r2SCAN+SOC run on CuAuGa2S4 in I-4, p-type conduction (remark: The undoped crystal's own electrons and holes change the coefficient by 10 μV/K or more up to 10¹⁹ per cm³ at 900 K, and the second set's often at heavier doping and lower temperature too. Those values hang on the gap, and on giving electrons and holes the same relaxation time. r2SCAN usually makes a gap too narrow. HSE06 gives these bands a gap of 1.59 eV) finished: Seebeck coefficient at 900 K (doping 1e+18 per cm³) = 49 μV/K, Seebeck coefficient at 900 K (doping 1e+19 per cm³) = 540 μV/K, Seebeck coefficient at 900 K (doping 1e+20 per cm³) = 364 μV/K, Seebeck coefficient at 900 K (doping 1e+21 per cm³) = 186 μV/K
r2SCAN+rVV10 run on Nb2Se9 in P-1, at 300 K finished: frequency below which heat is carried (50%) = 28 cm-1, frequency below which heat is carried (90%) = 59 cm-1
HSE06+SOC run on ZnAlAsS in R3m, electron carriers finished: highest power factor over relaxation time (with a coefficient of at least 100 microvolt per K, 300 K) = 1.8 ×10¹⁰ W/(m K² s), highest power factor over relaxation time (with a coefficient of at least 100 microvolt per K, 600 K) = 5.4 ×10¹⁰ W/(m K² s)
r2SCAN run on ordered Mg0.75Zn0.25O in Cm (remark: signs depend on the cell's orientation) finished: Pockels coefficient (r53) = -0.58 pm/V, Pockels coefficient (r23) = 0.46 pm/V, Pockels coefficient (r31) = -0.33 pm/V, Pockels coefficient (r42) = 0.31 pm/V
r2SCAN run on B8 BaO finished: band gap's slope at 300 K = -0.29 meV/K, band gap's zero point shift = -274 meV, band gap's shift at 300 K = -295 meV, band gap's change from 0 to 300 K = -21 meV, mean electronic permittivity = 4.20 [measured: BaO (Fm-3m): electronic permittivity 3.9 (from n squared)]
r2SCAN+U run on Zn2CoTeO6 in C2/c finished: computed least direct gap = 1.52 eV, computed band gap with spin-orbit coupling = 1.52 eV
PBEsol+U run on Gd2MgIrO6 in P21/c (remark: without LO-TO splitting) finished: highest zone-center phonon = 676 cm-1
r2SCAN run on La2OS2 in Pnma finished: isochoric specific heat at 298 K = 0.317 J/(g K)
r2SCAN run on BaCa2O3 in P-3m1, at 300 K finished: median free path (heat carriers) = 9.5 nm, median speed (heat carriers) = 2.9 km/s, median lifetime (heat carriers) = 4.8 ps
r2SCAN+SOC run on tarbuttite (Zn2(PO4)(OH)), electron carriers finished: Seebeck coefficient at 900 K (doping 1e+18 per cm³) = -528 μV/K, Seebeck coefficient at 900 K (doping 1e+19 per cm³) = -331 μV/K, Seebeck coefficient at 900 K (doping 1e+20 per cm³) = -150 μV/K
r2SCAN+rVV10 run on Ag3VSe3S in R3m, at 300 K finished: lattice thermal conductivity = 1.1 W/(m K), isotopically pure lattice thermal conductivity = 1.1 W/(m K), lattice thermal conductivity in 100 nm grains = 0.77 W/(m K), lattice thermal diffusivity = 0.81 mm²/s, isochoric heat capacity = 1.41 MJ/(m³ K), heat capacity weighted anharmonic linewidth percent of frequency = 4.2
HSE06 run on CaB2N2H10 in C2 finished: electronic permittivity = 2.74, refractive index = 1.66, birefringence = 0.039, reflectance below the gap = 0.061, electronic polarisability = 10.5 Å³ per formula unit